Computed values

When the gas-phase reaction [Mo(NH2)4]2 → 2 Mo(NH2)4 is calculated with ωB97M(2)//PBE0-D3(BJ) (remark: not checked against measurements; the functionals disagree widely), the Δ_dissH(298 K) is 273.0 kJ/mol.

We ran scalar-relativistic MP2 on an isolated system of one neutral cobalt atom and one neutral rhenium atom (lowest-energy electronic solution found, vs. two non-interacting atoms) (remark: not checked against measurements; lacks spin-orbit coupling, which matters here; less sure, as one determinant describes the pair poorly; far from CCSD(T), as second order isn't enough) and found that its interaction energy at a separation of 1.6 Å is 1.000 eV.

When H loss from cyclo[CH₂CH₂CH₂CH₂CH]* to the surface, giving cyclo[CH₂CH₂CH₂CHCH]* + H*, on Rh(111) is calculated with harmonic transition-state theory on optB88-vdW//rev-vdW-DF2 (remark: the same calculation in rev-vdW-DF2 missed its lab check on barriers; the saddle is mainly another motion than the bond's breaking), the 200 °C forward rate constant, log10(k/s⁻¹) is 9.8, the 300 °C forward rate constant, log10(k/s⁻¹) is 10.3, the 400 °C forward rate constant, log10(k/s⁻¹) is 10.7 and the log10 of the site-normalized backward rate constant in s⁻¹ at unit coverages, 300 °C is 6.2.

We ran a collision-limit estimate on ωB97M-V//PBE0-D3(BJ) on the gas-phase reaction [Al(OiPr)3]2 → 2 Al(OiPr)3 (remark: not checked against measurements) and found that its upper limit of log10 k∞ (k∞ in s⁻¹) at 200 °C is -11.6, its upper limit of log10 k∞ (k∞ in s⁻¹) at 300 °C is -6.0 and its upper limit of log10 k∞ (k∞ in s⁻¹) at 400 °C is -2.1.

When an isolated system of one neutral manganese atom and one neutral antimony atom (lowest-energy electronic solution found, vs. two non-interacting atoms) is calculated with scalar-relativistic Hartree-Fock (remark: not checked against measurements), the interaction energy at a separation of 1.3 Å is 52.10 eV, the interaction energy at a separation of 1.4 Å is 35.37 eV, the interaction energy at a separation of 1.5 Å is 24.48 eV, the interaction energy at a separation of 1.6 Å is 17.24 eV, the interaction energy at a separation of 1.8 Å is 8.562 eV and the interaction energy at a separation of 2 Å is 4.026 eV.

We ran HSE06 ΔSCF on r²SCAN+rVV10 geometries on a C atom (in C6H17HfN2O; bonded to 2 H, N and C; one of 2 alike) of the adsorbed product of the step O-Hf(NEtMe)3* + H2O → O-Hf(NEtMe)2(OH)* + HNEtMe (earlier: Hf(NEtMe)4 binds at O-H and loses NEtMe as HNEtMe) on hydroxylated m-HfO₂(001) slab with 7.6 bridge-bonded OH per nm² of surface (coverage 0.95 × 10¹⁴ cm⁻²) (remark: not checked against measurements; the product may have lower forms) and found that its carbon 1s core-electron binding energy shift (ΔCEBE) from C bonded to 2 H, N and C in gaseous tetrakis(ethylmethylamino)hafnium is -0.49 eV.

When the gas-phase bond fission of PH₂(NCO) yielding PH(NCO) + H is calculated with CCSD(T)//ωB97X-D3(BJ) (remark: not checked against measurements), the bond dissociation energy at 0 K is 3.24 eV.

When gas-phase PI homolysis to P and I is calculated with r²SCAN-D4//ωB97X-D3(BJ) (remark: not checked against measurements), the bond dissociation energy at 0 K is 2.34 eV.

We ran PBE0-D3(BJ) on gaseous [Zr(SMe)4]2 and found that its dipole moment of the molecule, μ is 2.82 D, its HOMO energy level is -6.20 eV, its calculated HOMO-LUMO separation is 3.97 eV, its zero-point energy (ZPE) is 826.3 kJ/mol, its entropy at 298 K and standard pressure is 868 J/(mol K) and its harmonic IR peak position of the most intense band is 386 cm-1.

We ran transition-state theory on optB88-vdW//r²SCAN+rVV10 on the reaction [C5H14NSi]* + Mo(NMe2)4 → NMe2* + [C5H14NSi]Mo(NMe2)3* (Mo(NMe2)4 = tetrakis(dimethylamido)molybdenum) at a full inhibitor layer of (dimethylamino)trimethylsilane (bound by SiMe3(NMe2) → SiC5H14N* + ½ H2; 2.0 per nm²) on clean Mo(110) (cell footprint 1.54 nm², gas pressure set to 10 Pa) (remark: not checked against measurements; an unconfirmed saddle; with estimated vibrations) and found that its log10 k_fwd (k_fwd in s⁻¹, adsorbed reactant) at 250 °C is -9.4.

When interstitial Cu in ZnTe (F-43m) (with the pure elements as reservoirs) is calculated with rev-vdW-DF2 with HSE06 band edges (remark: a lower state may be missing; not checked against measurements), the formation energy ΔE_f with the Fermi level at the center of the bandgap is 1.55 eV and the thermodynamically stable charge state at E_F = E_VBM + E_g/2 is 1 e.

When the reaction MoOCl* → MoCl* + O* on Si-terminated Mo5Si3(110) is calculated with optB88-vdW//rev-vdW-DF2 (remark: the same calculation in rev-vdW-DF2 missed its lab check; the saddle has no imaginary mode on a rigid slab), the activation barrier relative to the adsorbed reactant is 0.18 eV.

We ran ωB97X-D3(BJ) on Zn(CH₃)₂ + HCl → Zn(CH₃)Cl + CH₄ (gas-phase protonolysis) and found that its molar reaction entropy Δ_rS at T = 298 K and p = 1 bar is -13.6 J/(mol K) and its ΔZPE of reaction is 11.3 kJ/mol.

When the reactant complex of the gas-phase abstraction Ru(PhEt)(chd) + CH3 → Ru(cyclo[C(CHCH3)CHCHCHCHCH])(chd) + CH4 (doublet; PhEt: ethylbenzene, chd: 1,3-cyclohexadiene) is calculated with ωB97X-D3(BJ), the C–H distance (bond broken in the reaction) is 1.10 angstrom, the bond order (Mayer) of the C–H bond broken on going from reactants to products is 0.94, the r(C–H) for the bond made in the reaction is 2.82 angstrom and the Mayer bond order for the carbon–hydrogen bond established in the course of the reaction is 0.02.

When the gas-phase reaction GaF3 + H2O → GaF2(OH) + HF is calculated with r²SCAN-D4//PBE0-D3(BJ) (remark: not checked against measurements), the heat of reaction at 298 K (ΔH, negative if exothermic) is 15.5 kJ/mol.

We ran hybrid DFT (HSE06) on a Si dangling bond (backed by two Si and one Ge, a model of the Pb1 centre) near the interface of SiO₂ on Si₀.₇₅Ge₀.₂₅(001) strained to the silicon lattice (1.0 Å into the Si0.75Ge0.25 from interface 1, total charge 0, reaction: Si• + HF → Si-F + H) (remark: one path at one site in one model; a route with other bond changes is lower; an end point may not be fully relaxed; more than one step, with one saddle converged; the path dips below its start; not checked against measurements) and found that its E_a (forward) is 1.93 eV.